Simulation summary

compound  symmetry  case  theory  remark  calculated VBM–CBM gap [eV]  lab value
Ca1 Fe1 O6 Si2  C2/c, No. 15  no spin  HSE06  -  4.40  -
O6 Sn1 Sr2 Ti1  I4/m, No. 87  -  HSE06  -  4.39  -
Al2 As2 In1 Sb1  Imm2, No. 44  +1.6% uniaxial strain along [010], other dimensions held  LAK  -  1.12  -
rock-salt titanium monoxide  -  -  HSE06  -  0.00  -
ordered Mg₀.₇₅Cd₀.₂₅O  Pm3̄m, No. 221  +2% biaxial strain in the (110) plane  GW (G₀W₀@PBE)  -  2.58  -
Ga1 Ge2 Sb1 Se5  P3m1, No. 156  -  LDA  doubtful: the gap is so narrow that the bands may be crossed or inverted  0.05  -
Cd1 Pb1 S2  P3m1, No. 156  -  rev-vdW-DF2  -  1.03  -
Al1 As2 In5 P4  P3m1, No. 156  -3% biaxial strain in the (0001) plane, other dimensions held  SCAN  -  0.92  -
Co1 Pt3 Si4  Pm, No. 6  +3% shear strain between [010] and [001]  PBE  -  0.00  -
Ca1 O8 Sc2 Si2  P3̄c1, No. 165  -0.8% biaxial strain in the (0001) plane  HSE06  -  6.37  -
Cr1 Mo1 O4  Cmm2, No. 35  +2% uniaxial strain along [100]  r2SCAN  -  0.00  -
ordered Al₀.₅In₀.₅N  P3m1, No. 156  -  PBE  -  0.88  Al0.5In0.5N (alloy, wurtzite, P63mc): optical gap = 2.56 eV (film, sputtered on sapphire, degenerate n-type 10^20-10^21 cm-3, Burstein-Moss shifted)